First-principles data

Calculations on tetragonal lithium manganese indium fluoride (LiMnInF6) (#102) with r2SCAN+U yield a conduction-band effective mass of 0.58 m0.

Calculations on monoclinic magnesium nickel oxide (MgNi2O4) (#12) with HSE06 yield a maximum magnitude of the atomic-sphere moment μ(Ni) of 1.70 Bohr magnetons and a maximum magnitude of the atomic-sphere moment μ(O) of 0.17 Bohr magnetons.

With r2SCAN+rVV10, we obtain for Ag2MnAsSe4 (I-4) a volume of 25.6 Å3/atom.

Calculations on orthorhombic LaNi2Zn intermetallic (#59) with r2SCAN yield a R at λ = 450 nm of 55 %, a R at λ = 550 nm of 58 %, a R at λ = 633 nm of 59 % and a R at λ = 650 nm of 59 %.

Calculations on monoclinic Cu2Au5Zn2 intermetallic (#12) with r2SCAN yield a g(EF) of 0.28 per eV per atom.

With r2SCAN, we obtain for TiNi6Zn (P4/mmm) (remark: metallic, and in good metals electrons carry most of the heat) a B/G of 2.14, a longitudinal wave speed cL of 6.19 km/s, a shear sound velocity of 3.32 km/s, a mean sound velocity vm of 3.71 km/s, a Debye temperature TD of 493 K and a κL,min of 1.4 W/m-K.

Calculations on monoclinic barium copper palladium fluoride (BaCuPdF6) (#5) with r2SCAN yield an elastic stiffness constant C11 of 83.2 GPa, an elastic stiffness constant C12 of 48.7 GPa, an elastic stiffness constant C13 of 51.5 GPa, an elastic stiffness constant C22 of 78.4 GPa, an elastic stiffness constant C23 of 46.1 GPa and an elastic stiffness constant C33 of 68.3 GPa.

Calculations on trigonal potassium lithium tin fluoride (KLiSnF6) (#163) with r2SCAN yield an ab-plane effective electron mass of 0.77 m0 and an electron m* (∥ c) of 0.88 m0.

With r2SCAN, we obtain for tetragonal Ir2Zn2Ga intermetallic (#127) an ε″ (interband, 3 eV) of 12 and an ε″ (interband, 5 eV) of 9.1.

Calculations on La3RhGe2 (Pnma) with r2SCAN yield a germanium 4s occupation number per atom of 1.4, an EF-referenced center of mass of the occupied Ge 4s partial DOS of -8.07 eV, a germanium 4p occupation number per atom of 3.0 and an EF-referenced center of mass of the occupied Ge 4p partial DOS of -1.83 eV.

With r2SCAN, we obtain for tetragonal Cr2Pt9Au intermetallic (#123) a theoretical Eg (with SOC) of 0.00 eV.

With r2SCAN, we obtain for monoclinic lanthanum iridium carbide (La6Ir2C) (#14) an electric field gradient Vzz at C of -0.32 ×10²¹ V/m² and a ηQ(C) of 0.41.